compound  space group  system  method  single-grain lattice thermal conductivity κ_l (a axis, 100 nm grain) [W/m-K]  grain-interior phonon thermal conductivity parallel to b at 100 nm grain size [W/m-K]  intragrain lattice thermal conductivity along c for a grain size of 100 nm [W/m-K]
UNCl  P4/nmm, No. 129  at 300 K  DFT (r2SCAN)  6.7  6.7  0.60